Simulation summary

Within r2SCAN+rVV10, the reaction Ru(chd)(CO)3 → Ru(chd)(CO)2* + CO (Ru(chd)(CO)3 = tricarbonyl(1,3-cyclohexadiene)ruthenium) on methylated amorphous SiO$_2$ as a model for SiOCH, with 2.8 Si–CH$_3$ nm⁻² and 1.4 OH nm⁻² (1.45 nm² cell) (remark: this method missed its lab check on barriers; one patch of a glass that a learned potential made; the slab may have a lower form) is found to have a ΔE‡ (from the adsorbed state) of 1.61 eV and a transition-state energy relative to the separated reactants of 0.92 eV.
Within ωB97M-V//r2SCAN+rVV10 with a CCSD(T) cluster correction, the reaction Si-H* + BCl3 → Si-BCl2* + HCl (ligand exchange on a hydrogen-ended surface) on Si(100)-(2×1), with one H on each dimer atom (1.18 nm² cell) (remark: not checked against measurements) is found to have a transition-state energy relative to the adsorbed state of 1.72 eV, a transition-state energy relative to the separated reactants of 1.40 eV, a reverse barrier from the adsorbed products of 1.09 eV and an overall energy barrier including desorption (largest rise from any state to a later one) of 1.72 eV.